{"formula": "intermetallic LuScPd", "sg": "Pnma", "xc": "r²SCAN", "total magnetic moment per atom [μ_B/atom]": 0.0}
{"formula": "intermetallic La3Os", "sg": "Pnma", "xc": "r²SCAN", "total magnetic moment per atom [μ_B/atom]": 0.0}
{"formula": "ZrTiSn4", "sg": "F222", "xc": "r2SCAN+rVV10", "total magnetic moment per atom [μ_B/atom]": 0.0}
{"formula": "Hf16NiBe15HgRb2Te16", "sg": "P1", "xc": "r2SCAN+rVV10", "total magnetic moment per atom [μ_B/atom]": 0.0}
{"formula": "intermetallic WRe", "sg": "C2/m", "xc": "r²SCAN", "total magnetic moment per atom [μ_B/atom]": 0.0}
{"formula": "Bi3Sb3F22", "sg": "P1", "xc": "HSEsol", "total magnetic moment per atom [μ_B/atom]": 0.0}
{"formula": "La5Ni2Pd2In", "sg": "P2/m", "xc": "r²SCAN", "total magnetic moment per atom [μ_B/atom]": 0.0}
{"formula": "intermetallic FeNi15Zn4", "sg": "P-1", "xc": "r²SCAN", "remark": "the magnetic order is undecided", "total magnetic moment per atom [μ_B/atom]": 0.6}
{"formula": "rhodium thallium arsenide Rh2TlAs2", "sg": "I4/mmm", "xc": "PBEsol", "total magnetic moment per atom [μ_B/atom]": 0.0}
{"formula": "intermetallic TiBe3", "sg": "P6_3/mmc", "xc": "r²SCAN", "total magnetic moment per atom [μ_B/atom]": 0.0}
{"formula": "InSc8SeS11", "sg": "P-3m1", "xc": "r²SCAN", "total magnetic moment per atom [μ_B/atom]": 0.0}
{"formula": "PbBe2(PO4)2", "sg": "P21/c", "xc": "r²SCAN", "total magnetic moment per atom [μ_B/atom]": 0.0}
{"formula": "CuIn11W12O48", "sg": "C2/m", "xc": "r2SCAN+U", "remark": "the magnetic order is undecided", "total magnetic moment per atom [μ_B/atom]": 0.1}
{"formula": "rubidium gallium fluoride RbGaF3", "sg": "P4/nmm", "xc": "r²SCAN", "total magnetic moment per atom [μ_B/atom]": 0.0}
{"formula": "ZnGaOF3", "sg": "Pmn21", "xc": "r2SCAN+rVV10", "total magnetic moment per atom [μ_B/atom]": 0.0}
{"formula": "Sn15MoGe8Si7As", "sg": "P1", "xc": "r²SCAN", "total magnetic moment per atom [μ_B/atom]": 0.0}
{"formula": "Fe3Co4Ga", "sg": "P4/mmm", "xc": "r²SCAN", "total magnetic moment per atom [μ_B/atom]": 1.9}
{"formula": "Ta", "sg": "I-43m", "xc": "r²SCAN", "total magnetic moment per atom [μ_B/atom]": 0.0}
{"formula": "Cd2Re2O7", "sg": "Fd-3m", "xc": "r2SCAN+rVV10", "remark": "the magnetic order is undecided", "total magnetic moment per atom [μ_B/atom]": 0.0}
{"formula": "zirconium tungsten oxide ZrW2O8", "sg": "P2_1/m", "xc": "r2SCAN+rVV10", "total magnetic moment per atom [μ_B/atom]": 0.0}
{"formula": "barium lanthanum sulfide BaLaS2", "sg": "R-3m", "xc": "r²SCAN", "total magnetic moment per atom [μ_B/atom]": 0.0}
{"formula": "intermetallic ZrAl", "sg": "Pbam", "xc": "r²SCAN", "total magnetic moment per atom [μ_B/atom]": 0.0}
{"formula": "Ba6Hf5TiO18", "sg": "Amm2", "xc": "r²SCAN", "total magnetic moment per atom [μ_B/atom]": 0.0}
{"formula": "intermetallic CoAl3", "sg": "P6_3/mmc", "xc": "r²SCAN", "total magnetic moment per atom [μ_B/atom]": 0.0}
{"formula": "Ni3CrMoO12S", "sg": "P-1", "xc": "r2SCAN+D4", "total magnetic moment per atom [μ_B/atom]": 0.0}
{"formula": "zirconium iron silicide ZrFeSi", "sg": "Pnma", "xc": "PBEsol", "total magnetic moment per atom [μ_B/atom]": 0.0}
{"formula": "Al4Zn4Ir10CsAs2", "sg": "P4/mmm", "xc": "r²SCAN", "total magnetic moment per atom [μ_B/atom]": 0.0}
{"formula": "barium nickel oxide Ba4NiO6", "sg": "R-3c", "xc": "r2SCAN+rVV10", "total magnetic moment per atom [μ_B/atom]": 0.0}
{"formula": "lead cadmium sulfide Pb2CdS3", "sg": "C2/m", "xc": "r2SCAN+rVV10", "total magnetic moment per atom [μ_B/atom]": 0.0}
{"formula": "VAsO4", "sg": "Cmcm", "xc": "HSE06", "total magnetic moment per atom [μ_B/atom]": 0.0}
{"formula": "calcium lanthanum tin oxide CaLa2SnO6", "sg": "R-3", "xc": "HSE06", "total magnetic moment per atom [μ_B/atom]": 0.0}
{"formula": "titanium beryllium carbide Ti4Be2C5", "sg": "P-3m1", "xc": "r²SCAN", "total magnetic moment per atom [μ_B/atom]": 0.0}